iridium nickel silicide (IrNi₃Si₄) in R3, Mn substituting for Ni (Mn_Ni), 1 in 12
functional: r2SCAN
substitution energy E_sub: -0.25 eV

CaAl₂O₄ (monocalcium aluminate) in P2₁/m, Ce substituting for Ca (Ce_Ca), 1 in 4
functional: PBEsol
substitution energy E_sub: 2.23 eV

MoNiAl₁₀ intermetallic in R3̄, Mn substituting for Ni (Mn_Ni), 1 in 4
functional: SOGGA
DOS within ~0.4 eV of EF: 0.472 states/eV per atom

Ga₂BAs₃ in I4̄m2, neutral Ga monovacancy (V_Ga), 54-atom cell, from the pure elements
functional: HSE06
remark: doubtful: it includes the strain energy of another functional's geometry
defect formation energy: 2.95 eV